{"formula": "HfTiSi4", "sg": "F222", "case": "Mo substituting for Hf, 1 in 6", "xc": "PET-OMAD-S (machine-learned potential)", "substitutional energy [eV]": -0.13}
{"formula": "rhombohedral ScAlIn₂O₆", "sg": "R3", "case": "Y_Al center, 1 in 4", "xc": "SevenNet-0 (machine-learned potential)", "substitutional energy [eV]": -1.08}